Within r2SCAN, orthorhombic Cu1 Gd2 Ni1 [Amm2] is found to have a ΔHf of -0.24 eV/atom.

trigonal F1 N2 Tb1 Th1 [P3m1] was studied in r2SCAN, where its ΔHf equals -2.52 eV/atom.

tetragonal Cd1 Sn1 Te4 Tl2 [I-42m] was studied in r²SCAN+rVV10, where its ΔHf equals -0.38 eV/atom.

Within r²SCAN+U, rhombohedral Ga1 Mo1 O3 [R32] is found to have a ΔHf of -2.03 eV/atom.

Within r2SCAN, orthorhombic As2 K1 Re4 [Cmmm] is found to have a ΔHf of -0.12 eV/atom.

Within r2SCAN, hexagonal B2 Cu1 Li1 Ni2 [P6222] is found to have a ΔHf of -0.29 eV/atom.

Within HSE06, Lu2O2Se [P-3m1] is found to have a ΔHf of -3.20 eV/atom.

LuTeCl [P3m1] was studied in r²SCAN+rVV10, where its ΔHf equals -1.90 eV/atom.

Within r2SCAN, orthorhombic Ge1 Pd2 Y1 [Pnma] is found to have a ΔHf of -0.94 eV/atom.

trigonal Ga1 H3 Rb2 [P-3m1] was studied in HSEsol, where its ΔHf equals -0.20 eV/atom.

Within HSE06, tetragonal lutetium tellurate [P42/mnm] is found to have a ΔHf of -2.54 eV/atom.

Within PBE, hexagonal Be1 Fe3 Si2 Ti3 [P-62m] is found to have a ΔHf of -0.59 eV/atom.